Ir₂Ni₂V (space group C2/m); r2SCAN; E_f: -0.26 eV/atom
IrNp₃Rb₂O₁₂ (space group R3̄m); r2SCAN; E_f: -2.52 eV/atom
Au₁₅Pt (space group P6̄m2); r2SCAN; E_f: 0.01 eV/atom
TiNbMoZn (space group P4mm); r2SCAN; E_f: -0.16 eV/atom
BaYAgTe2Se (space group C2/m); r2SCAN+rVV10; E_f: -1.59 eV/atom
GaPt₆Ti (space group P4/mmm); r2SCAN; E_f: -0.73 eV/atom
U₂ScRb₂S₆ (space group C2/m); r2SCAN+rVV10; E_f: -1.87 eV/atom
Ba3Fe2ScO9 (space group P-3m1); r2SCAN+U; E_f: -2.51 eV/atom
Al₄RuMg (space group Pmma); r2SCAN; E_f: -0.35 eV/atom
C11H8Br2 (space group P-1); r2SCAN+rVV10; E_f: 0.00 eV/atom
Ag₃YSe₃ (space group P3̄1m); r2SCAN; E_f: -0.85 eV/atom
zinc-blende CrN; r2SCAN; E_f: -0.67 eV/atom [measured: CrN (NaCl type, Fm-3m): formation enthalpy -0.612 eV/atom]